Computed values

With r2SCAN meta-GGA, we obtain for amorphous tungsten-palladium-nitrogen (56 at.% W, 5 at.% Pd and 39 at.% N) (remark: a learned potential made the glass; this method failed its lab check) a thermal conductivity at 300 K of 3.40 W m-1 K-1, an electronic thermal conductivity at 300 K of 2.87 W m-1 K-1 and a vibrational contribution to the thermal conductivity at 300 K of 0.52 W m-1 K-1.
Calculations on amorphous Zr₄Ti with r2SCAN meta-GGA (remark: a learned potential made the glass; this method failed its lab check) yield a thermal conductivity at 300 K of 5.61 W m-1 K-1, an electronic thermal conductivity at 300 K of 5.00 W m-1 K-1 and a vibrational contribution to the thermal conductivity at 300 K of 0.62 W m-1 K-1.